DFT results

compound	system	method	remark	result
bilayer of H-MoSeTe (Te-Mo-Se from the bottom) on H-MoSeTe (Se-Mo-Te from the bottom) with its upper layer shifted 1/6 of the cell's long diagonal from AbA AcA stacking	sites lettered from the bottom, anions in capitals, AbA BaB is at 1/3	r2SCAN+rVV10	not checked against measurements	energy difference ΔE with respect to the AbA BaB stacking order 54.10 meV per unit cell; vertical distance between the nearest atomic planes of adjacent layers 3.990 angstrom
a bilayer of H-WSeTe (Se-W-Te from the bottom) with its upper layer shifted 5/6 of the cell's long diagonal from AbA AcA stacking	sites lettered from the bottom, anions in capitals, AbA BaB is at 1/3	r2SCAN+rVV10	not checked against measurements	energy difference ΔE with respect to the AbA BaB stacking order 58.65 meV per unit cell; vertical distance between the nearest atomic planes of adjacent layers 3.800 angstrom; electrostatic potential of the top vacuum region relative to the bottom one 1397.5 mV